{"formula": "gaseous HfF3Cl", "case": "name: chlorotrifluorohafnium", "xc": "ωB97X-D3(BJ)", "Hf–F interatomic distance (central atom to ligand) [angstrom]": 1.897, "Hf–Cl distance [angstrom]": 2.338, "θ(Cl–Hf–F) [°]": 110, "fluorine–hafnium–fluorine angle [°]": 109}
{"formula": "gaseous HfF3", "xc": "PBE0-D3(BJ)", "d_Hf-F (central atom-ligand bond) [angstrom]": 1.890, "IAO charge on the central Hf [e]": 1.50, "q_Bader(Hf), central atom [e]": 2.20}
{"formula": "gas-phase reaction HfCpCl3 + SiF(OSiH3)3 → HfCpCl2F + SiCl(OSiH3)3", "case": "second reactant: a molecular model of a fluoride; surface modeled: silica", "xc": "ωB97X-D3(BJ)", "length of the newly formed Hf–F bond in the first product [angstrom]": 1.91, "Mayer bond order of the first product's new hafnium–fluorine bond": 1.02, "Hirshfeld partial charge on the Hf atom of the first product [e]": 0.64, "length of the new silicon–chlorine bond in the second reaction product [angstrom]": 2.06, "MBO of the newly formed Si–Cl bond in product 2": 1.12, "Si Hirshfeld charge (reaction site, product 2) [e]": 0.57}
{"formula": "HfF4 + Zn(C2H5)2 → Hf(C2H5)F3 + Zn(C2H5)F (gas-phase ligand exchange)", "xc": "ωB97X-D3(BJ)", "d(Hf-F) for the reacting bond of reactant 1 [angstrom]": 1.90, "Mayer bond order (MBO) of the reactive Hf–F bond in the first reactant": 0.98, "Hirshfeld charge of Hf in the first reactant [e]": 1.07, "reacting Zn-C bond distance in reactant 2 [angstrom]": 1.96, "Mayer bond order of the reacting Zn-C bond in the second reactant": 0.97, "Hirshfeld charge on Zn in the second reactant [e]": 0.48}
{"formula": "the product complex of the gas-phase silylation HfF4 + Si2H6 → Hf(SiH3)F3 + SiH3F", "case": "singlet", "xc": "ωB97X-D3(BJ)", "Hf-F bond length (bond that breaks during the reaction) [angstrom]": 2.36, "hafnium-fluorine bond order from Mayer analysis for the bond that the reaction breaks": 0.19, "length of the silicon–silicon bond that breaks during the reaction [angstrom]": 3.87, "Mayer BO for the Si-Si bond that undergoes cleavage": 0.00, "d(Hf–Si) for the bond formed by the reaction [angstrom]": 2.73, "Mayer bond index of the Hf-Si bond that the reaction creates": 0.92}
{"formula": "gaseous HfF3(NMe2)⁺", "case": "doublet, cation of: (dimethylamido)trifluorohafnium", "xc": "ωB97X-D3(BJ)", "remark": "a structure keeps a stray imaginary mode", "Hf–F interatomic distance (central atom to ligand) [angstrom]": 1.878, "Hf–N distance [angstrom]": 2.209, "minimum F-Hf-F angle [°]": 114, "maximum F-Hf-F angle [°]": 115, "smallest angle between Hf–F and Hf–N bonds at the same Hf atom [°]": 103, "largest fluorine–hafnium–nitrogen bond angle [°]": 104}
{"formula": "reaction of HfF4 with CH3OH to form Hf(CH3O)F3 and HF in the gas phase", "xc": "ωB97X-D3(BJ)", "d(Hf-F) for the reacting bond of reactant 1 [angstrom]": 1.90, "Mayer bond order (MBO) of the reactive Hf–F bond in the first reactant": 0.98, "Hirshfeld charge of Hf in the first reactant [e]": 1.07, "reacting H-O bond distance in reactant 2 [angstrom]": 0.96, "Mayer bond order of the reacting H-O bond in the second reactant": 0.98}
{"formula": "gaseous HfF⁻", "case": "triplet, anion of: hafnium monofluoride", "xc": "ωB97X-D3(BJ)", "remark": "more diffuse functions might bind the anion more; the ion is at best metastable", "Hf–F distance [angstrom]": 1.934}
{"formula": "gaseous HfF(NMe2)3⁺", "case": "doublet, cation of: tris(dimethylamido)fluorohafnium", "xc": "ωB97X-D3(BJ)", "Hf–F distance [angstrom]": 1.917, "shortest Hf–N bond length (central atom to ligand) [angstrom]": 1.996, "longest centre–ligand distance r_max(Hf–N) [angstrom]": 2.211, "smallest angle between Hf–F and Hf–N bonds at the same Hf atom [°]": 103, "largest fluorine–hafnium–nitrogen bond angle [°]": 116, "minimum N-Hf-N angle [°]": 100}
{"formula": "product complex of the vapor-phase ligand redistribution HfF4 + AlCl3 → HfClF3 + AlCl2F", "case": "spin multiplicity 1", "xc": "ωB97X-D3(BJ)", "Hf-F bond length (bond that breaks during the reaction) [angstrom]": 2.15, "hafnium-fluorine bond order from Mayer analysis for the bond that the reaction breaks": 0.42, "Al-Cl bond length (bond that breaks during the reaction) [angstrom]": 4.37, "aluminum-chlorine bond order from Mayer analysis for the bond that the reaction breaks": 0.00, "d(Hf–Cl) for the bond formed by the reaction [angstrom]": 2.32, "Mayer bond index of the Hf-Cl bond that the reaction creates": 1.18}
{"formula": "ligand-exchange intermediate for HfF4(g) + Al(C2H5)3(g) → Hf(C2H5)F3(g) + Al(C2H5)2F(g)", "case": "on the singlet surface, new bonds made with the old ones still present", "xc": "ωB97X-D3(BJ)", "Hf-F bond length (bond that breaks during the reaction) [angstrom]": 2.18, "hafnium-fluorine bond order from Mayer analysis for the bond that the reaction breaks": 0.39, "Al-C bond length (bond that breaks during the reaction) [angstrom]": 2.03, "aluminum-carbon bond order from Mayer analysis for the bond that the reaction breaks": 0.72, "d(Hf–C) for the bond formed by the reaction [angstrom]": 2.58, "Mayer bond index of the Hf-C bond that the reaction creates": 0.36}
{"formula": "complex of Hf(SiHCl2)F3 with HF resulting from gas-phase silyl group transfer between HfF4 and SiH2Cl2", "case": "spin multiplicity 1", "xc": "ωB97X-D3(BJ)", "Hf-F bond length (bond that breaks during the reaction) [angstrom]": 2.31, "hafnium-fluorine bond order from Mayer analysis for the bond that the reaction breaks": 0.28, "H-Si bond length (bond that breaks during the reaction) [angstrom]": 2.70, "hydrogen-silicon bond order from Mayer analysis for the bond that the reaction breaks": 0.00, "d(Hf–Si) for the bond formed by the reaction [angstrom]": 2.76, "Mayer bond index of the Hf-Si bond that the reaction creates": 0.78}
{"formula": "gaseous HfF(OH)2⁻", "case": "singlet, anion of: fluorodihydroxohafnium", "xc": "ωB97X-D3(BJ)", "Hf–F distance [angstrom]": 1.960, "Hf–O interatomic distance (central atom to ligand) [angstrom]": 1.991, "θ(F–Hf–O) [°]": 118, "oxygen–hafnium–oxygen angle [°]": 119}
{"formula": "product complex of the vapor-phase ligand redistribution HfF4 + Al(C2H5)3 → Hf(C2H5)F3 + Al(C2H5)2F", "case": "spin multiplicity 1", "xc": "ωB97X-D3(BJ)", "Hf-F bond length (bond that breaks during the reaction) [angstrom]": 2.14, "hafnium-fluorine bond order from Mayer analysis for the bond that the reaction breaks": 0.43, "Al-C bond length (bond that breaks during the reaction) [angstrom]": 4.37, "aluminum-carbon bond order from Mayer analysis for the bond that the reaction breaks": 0.00, "d(Hf–C) for the bond formed by the reaction [angstrom]": 2.19, "Mayer bond index of the Hf-C bond that the reaction creates": 1.04}
{"formula": "insertion reaction HfF4 + SiH2 → Hf(SiH2F)F3 in the gas phase", "xc": "ωB97X-D3(BJ)", "distance in the product between the formerly bonded Hf and F atoms [angstrom]": 3.58, "MBO of the broken Hf–F bond in the product": 0.02, "Hf–Si internuclear separation for the product's new bond [angstrom]": 2.73, "Mayer's bond order for the new hafnium-silicon bond in the reaction product": 0.93, "Si–F internuclear separation for the product's new bond [angstrom]": 1.62, "Mayer's bond order for the new silicon-fluorine bond in the reaction product": 1.04}
{"formula": "the gas-phase ligand exchange HfF4 + SiH2Cl2 → HfHF3 + SiHCl2F", "xc": "ωB97X-D3(BJ)", "d(Hf-F) for the reacting bond of reactant 1 [angstrom]": 1.90, "Mayer bond order (MBO) of the reactive Hf–F bond in the first reactant": 0.98, "Hirshfeld charge of Hf in the first reactant [e]": 1.07, "reacting Si-H bond distance in reactant 2 [angstrom]": 1.47, "Mayer bond order of the reacting Si-H bond in the second reactant": 0.94, "Hirshfeld charge on Si in the second reactant [e]": 0.35}
{"formula": "ligand-exchange channel of the gas-phase HfF4 + SiH3N(CH3)2 reaction leading to Hf(N(CH3)2)F3 + SiH3F", "xc": "ωB97X-D3(BJ)", "d(Hf-F) for the reacting bond of reactant 1 [angstrom]": 1.90, "Mayer bond order (MBO) of the reactive Hf–F bond in the first reactant": 0.98, "Hirshfeld charge of Hf in the first reactant [e]": 1.07, "reacting Si-N bond distance in reactant 2 [angstrom]": 1.72, "Mayer bond order of the reacting Si-N bond in the second reactant": 1.11, "Hirshfeld charge on Si in the second reactant [e]": 0.34}
{"formula": "the gas-phase ligand exchange HfF4 + SiH2Cl2 → HfClF3 + SiH2ClF", "xc": "ωB97X-D3(BJ)", "d(Hf-F) for the reacting bond of reactant 1 [angstrom]": 1.90, "Mayer bond order (MBO) of the reactive Hf–F bond in the first reactant": 0.98, "Hirshfeld charge of Hf in the first reactant [e]": 1.07, "reacting Si-Cl bond distance in reactant 2 [angstrom]": 2.04, "Mayer bond order of the reacting Si-Cl bond in the second reactant": 1.18, "Hirshfeld charge on Si in the second reactant [e]": 0.35}